First-principles data

amorphous InGaZnO_x (In/Ga/Zn molar ratio 2/1/2), In atom (bonded to 5 O; 3.58 Å from the defect) at interstitial H (charge -1; as a hydroxyl; nearest metals Zn at 2.6 Å, Zn at 2.7 Å, In at 2.7 Å, Ga at 3.0 Å and Zn at 3.2 Å) by HSE06 on r2SCAN geometries (remark: such values missed their lab check, which had only other elements; a learned potential made the glass; it may ionize in a larger cell; metals trap two of the electrons, and in HSE06 such forms are almost never as stable as charge +1; includes a lasting rearrangement of the glass) => quadrupole coupling C_Q of ¹¹⁵In -128 MHz
hydroxyl-covered monoclinic ZrO2(-111) with a bridging OH density of 4.5 × 10¹⁴ cm⁻², Ru atom (bonded to 8 C) of intact adsorbed RuCpEt(CO)2, adsorption density 0.75 nm⁻² by r2SCAN ΔSCF on r2SCAN+rVV10 geometries (remark: its lab check passed, but had no case like this; its calibration, in a metal, may not carry over; less sure for a transition metal in a compound) => core-level Ru 3d5/2 binding energy (from the vacuum level of the adsorbate-free surface, calibrated to one measured line) 287.09 eV
HfAl3 in #139, freestanding 0.45-nm-thick (101)-oriented thin film, tI8 D0₂₂ lattice, 5-layer slab cut 0.90 Å above the next Al layer, Al termination top and bottom by PBEsol on rescaled r2SCAN geometries (remark: this method missed its lab check on elements' work functions) => work function 4.02 eV
amorphous InGaZnO4 surface bearing 6.9 OH groups per nm², reaction O-H* + O-SiH2I* → (O)2SiH2* + HI (later ligand exchange; following O-H* + SiH2I2 → O-SiH2I* + HI; the grafted Si is bonded to one O of the surface), surface cell area 1.16 nm² by transition-state theory on ωB97M-V//r2SCAN+rVV10 (remark: r2SCAN+rVV10 missed its lab check on barriers; one patch of a glass that a learned potential made; the forward barrier counts from a state in which a bond has already changed; the saddle may be that of another motion) => log10 of the rate constant of crossing the barrier in s⁻¹ (from an intermediate, 100 °C) 6.8, log10 of the rate constant of crossing the barrier in s⁻¹ (from an intermediate, 200 °C) 8.1, log10 of the rate constant of crossing the barrier in s⁻¹ (from an intermediate, 300 °C) 9.0, log10 of the rate constant of crossing the barrier in s⁻¹ (from an intermediate, 400 °C) 9.6
H_i defect in amorphous In-Ga oxide, cation ratio In:Ga = 1:2, number of atoms: 180, sample index: 2 by HSE06 + transition-state theory with r2SCAN prefactors (remark: a learned potential made the glass; the activation energy is too high, to judge by measurements) => log10 of the defect's diffusivity in cm²/s (at 100 °C, Fermi level at the conduction band minimum, with trapping at charge -1) -16.8, log10 of the defect's diffusivity in cm²/s (at 200 °C, Fermi level at the conduction band minimum, with trapping at charge -1) -13.6, log10 of the defect's diffusivity in cm²/s (at 300 °C, Fermi level at the conduction band minimum, with trapping at charge -1) -11.6, log10 of the defect's diffusivity in cm²/s (at 400 °C, Fermi level at the conduction band minimum, with trapping at charge -1) -10.2
(110) ZnF2 surface, ligand transfer F* + SnCl4 → Cl* + SnFCl3, which hands Cl to a top Zn atom (originally bonded to 5 F), surface unit cell of 1.65 nm² by RPBE//r2SCAN+rVV10 (remark: r2SCAN+rVV10 missed its lab check on barriers; a higher saddle may lie on the way) => activation barrier (from the adsorbed state) 0.11 eV, transition-state energy (relative to the separated reactants) 0.54 eV, reverse barrier (from the adsorbed products) 0.01 eV
amorphous In-Zn oxide (In:Zn = 5:1), O atom (bonded to 3 In; to 4 In without the defect; 2.99 Å from the defect) at two interstitial H from a split H2 (charge 0; as one H on metal and a hydroxyl; the metals nearest to either H are In at 1.8 Å, Zn at 2.3 Å, In at 2.6 Å, In at 2.8 Å and In at 3.2 Å) by HSE06 on r2SCAN geometries (remark: such values missed their lab check; a learned potential made the glass) => quadrupole coupling C_Q of ¹⁷O 2.03 MHz
α-cristobalite SiO2(101) with 4.9 single silanols per nm², adsorbed product of the step O-AlH2(NMe3)* + O3 → O-AlH(NMe3)(OOOH)* (earlier: AlH3(NMe3) binds at O-H and loses H as H2), coverage 0.61 per nm² by r2SCAN on r2SCAN+rVV10 geometries (remark: the product may have lower forms) => shift of the vacuum level by the adsorbate (relative to the adsorbate-free surface) -0.92 eV
solid Hf(iPr-amd)2Cl2, molecular solid in P21/c, primitive cell of 8 formula units, assumed to pack like the corresponding zirconium compound by rev-vdW-DF2 => density 1.681 g/cm³, lattice constant along the unique axis 30.580 Å
bixbyite Y2O3, (Ge_Y–O_i) defect complex, charge state +2, total spin 1/2, Y site with CN = 6 (avg. Y–O 2.28 Å), point group ≈ C1 by DD-PBE0 on HSE06 geometries => net spin on all the Ge atoms 0.00 electrons, net spin on all the O atoms 1.03 electrons, net spin on all the Y atoms -0.02 electrons
GaAs, (Ga_As–Si_As) defect complex, minimum-energy configuration at every charge state by DFT (r2SCAN) (remark: the spin is unsure) => lowest principal value of the elastic dipole (positive if it expands the crystal) (charge +1, Fermi level at the valence band top) -2.7 eV, middle principal value of the elastic dipole (positive if it expands the crystal) (charge +1, Fermi level at the valence band top) 4.3 eV, highest principal value of the elastic dipole (positive if it expands the crystal) (charge +1, Fermi level at the valence band top) 4.7 eV
non-crystalline Ga-Zn oxide of metal composition Ga:Zn = 5:1, O atom (bonded to 3 Ga; 3.99 Å from the defect) (the lower in coupling of 2 such) at interstitial H (charge +1; as a hydroxyl; nearest metals Ga at 2.3 Å, Ga at 2.4 Å, Ga at 2.5 Å, Ga at 2.6 Å and Ga at 3.4 Å) by HSE06 on r2SCAN geometries (remark: such values missed their lab check; a learned potential made the glass; includes a lasting rearrangement of the glass) => quadrupole coupling C_Q of ¹⁷O 4.97 MHz
one In atom on suspended single-layer 1H-MoS2 with a vacancy cluster of one Mo plus three nearest-neighbour S atoms, cut from the top face, adsorbed from above by r2SCAN+rVV10 => shortest In-S distance 3.12 Å
amorphous Al2O3 on amorphous In3GaZn2O8, O atom (bonded to 1 H at 0.97 Å and 2 Al at 1.79 to 1.85 Å; bonded to the added H; 3.8 Å into the amorphous Al2O3 from the interface) at an O vacancy with added H (charge +3; 4.7 Å into the amorphous Al2O3 from the interface) in a stack by hybrid DFT (HSE06) (remark: one small model of the interface; includes a wider rearrangement of the stack; atoms move off their sites; the passivant doesn't stay bonded at the defect) => intrinsic-atomic-orbital (IAO) charge of O (ground state) -0.77 e
SiMe3Cl adsorbed on fluorinated bixbyite In2O3(111), with 10.1 F per nm², associative (non-dissociative) adsorption at 0.56 nm⁻² by HSE06-D3//r2SCAN+rVV10 (remark: not checked against measurements; one of several forms of this termination; at best metastable, as a reacted form is lower in r2SCAN+rVV10) => adsorption energy (negative if bound) -0.93 eV
amorphous InGaZnO_x (In/Ga/Zn molar ratio 1/3/6), O atom (bonded to 2 Ga and 1 Zn; 2.62 Å from the defect) at interstitial H (charge -1; as H on metal; nearest metals Zn at 1.6 Å, Zn at 1.7 Å, Zn at 2.8 Å, Zn at 2.8 Å and Ga at 2.9 Å) by LAK on r2SCAN geometries (remark: such values missed their lab check; a learned potential made the glass; usually not the lowest form at this charge; includes a lasting rearrangement of the glass) => quadrupole coupling C_Q of ¹⁷O 5.60 MHz